First-principles data

At the r2SCAN level, the manganese palladium antimonide MnPd5Sb (P4/mmm) shows an E_f of -0.43 eV/atom.
According to r²SCAN+rVV10, HfZr3N4 (Pm-3m) has an E_f of -2.00 eV/atom.
At the r²SCAN+rVV10 level, HgSn3SbP (P2_1/m) shows an E_f of 0.06 eV/atom.
According to r²SCAN+rVV10, the bismuth gold chloride BiAuCl6 (P-1) has an E_f of -0.88 eV/atom.
At the r²SCAN+rVV10 level, Ca2ZnAsN (P4/mmm) shows an E_f of -0.99 eV/atom.
At the r²SCAN+rVV10 level, the manganese zinc nitride Mn7ZnN2 (P4/mmm) shows an E_f of -0.39 eV/atom.
At the r²SCAN+U level, Ti2V2O7 (C2/m) shows an E_f of -2.86 eV/atom.
According to r2SCAN, Sc4Ni2In5 intermetallic (Pbam) has an E_f of -0.48 eV/atom.
According to r²SCANh, Ca8Mg8SbO4(AsO4)7F8 (C2) has an E_f of -2.73 eV/atom.
According to r2SCAN, LaYO2(O2) (Cm) has an E_f of -3.16 eV/atom.
According to r2SCAN, Li2AlBO4 (I-4) has an E_f of -2.72 eV/atom.
At the r2SCAN level, ZrNi2Al5 intermetallic (I4/mmm) shows an E_f of -0.62 eV/atom.